PET-OMat-S (machine-learned potential) gives Fe3C2Ge (space group P63/mmc) (remark: without LO-TO splitting) an ω<sub>max</sub>(Γ) of 603 1/cm.